DFT results

CuBaTeO6 (space group P312) | LDA+U | density of states within about 0.2 eV of the Fermi level 0.564 states/eV per atom
cobalt germanide Co7Ge (space group Fm-3m) | SevenNet-l3i5 (machine-learned potential) (remark: without LO-TO splitting) | highest zone-center phonon frequency 280 cm-1
LaZr (space group Pm-3m), on the lattice of LaIn | r2SCAN meta-GGA | density of states within about 0.2 eV of the Fermi level 1.637 states/eV per atom | mean Fermi velocity 2.677 10⁵ m/s
Ir-Cu-Al compound Ir3CuAl4 (space group I4/mmm), I4/mmm order with 50% unlike pairs | HSEsol | theoretical band gap 0.00 eV
CdAg2SiS2Se2 (space group C2), +0.8% biaxial strain in the (001) plane | r2SCAN meta-GGA | mean electron effective mass 0.17 m_e
CdHgSTe (space group P3m1), +0.5% biaxial strain in the (11-20) plane | DFT (PBEsol) | lowest optical phonon at the zone centre (negative if imaginary) 24.24 cm⁻¹
AgC4N3 (space group Ima2), at 4 GPa | HSE06+D3(BJ) | theoretical smallest direct gap 4.575 eV
scandium titanium oxide Sc3TiO (space group Pm-3m) | DFT (PBEsol) (remark: not the ground state) | volume 17.1 Å³/atom
scandium gallium arsenide Sc5GaAs6 (space group P4/mmm) | DFT (PBEsol) | density of states within about 0.4 eV of the Fermi level 0.251 states/eV per atom
V-Cr-W compound V8CrW (space group C2/m) | DFT (PBEsol) | elastic Debye temperature 361.2 K
GaCd2LiSe3S (space group Cc) | HSE06 hybrid DFT | density 4.682 g/cm³ | mean distance to the nearest neighbour 2.436 Å | lattice constant a 12.04 Å | lattice constant b 8.199 Å | lattice constant c 8.199 Å | β of the conventional cell 90.16 °
Sr-Li-Pt compound SrLi2Pt (space group Cmcm) | HSE06 hybrid DFT | bulk modulus 32 GPa